DFT results

With DFT-PBEsol, we obtain for a supported Cu_2 cluster on θ-TaN(0001) terminated by a complete NH layer at the next N positions (lowest flat-lying form) (remark: an idealized termination) a min. d(Cu–Cu), intracluster of 2.48 Å, a nearest-neighbour distance to surface N of 1.89 Å, a total Bader charge of the cluster of 0.90 e, a Hirshfeld-partitioned net spin moment on the supported cluster of 0.0 μ_B and an E_adh, frozen free-cluster reference (positive = bound) of 2.02 eV.